otherwise H-covered 4H-SiC(0001) with bilayer steps, reaction SiH2Cl* + H* → SiH2* + HCl(g) (elimination from an adsorbed fragment; the group's Cl leaves with the other site's H, and its Si atom bonds to that site) at an atom of a step's edge and a top atom bonded to it (C-SiH2Cl and Si-H), 2.62 nm² cell
functional: r²SCAN+rVV10
R(Cl-H) in the transition-state geometry, new bond: 1.65 angstrom
transition-state interatomic distance of the Si–Si bond made in the reaction: 2.35 angstrom
R(Si-Cl) in the transition-state geometry, bond broken: 2.86 angstrom
R(Si-H) in the transition-state geometry, bond broken: 1.95 angstrom
lower bound on the size of the imaginary frequency along the reaction coordinate at the TS: 769 cm⁻¹

otherwise clean Si(001)-(2×1) with one subsurface Sb atom directly below the reaction site, reaction Cl* + H* → HCl(g) (recombinative desorption) at neighbouring atoms of two dimers in one row (Si-Cl and Si-H), 2.36 nm² cell
functional: r²SCAN+rVV10
remark: the saddle may be that of another motion
R(Cl-H) in the transition-state geometry, new bond: 1.33 angstrom
R(Si-H) in the transition-state geometry, bond broken: 2.31 angstrom
R(Si-Cl) in the transition-state geometry, bond broken: 3.64 angstrom
lower bound on the size of the imaginary frequency along the reaction coordinate at the TS: 18 cm⁻¹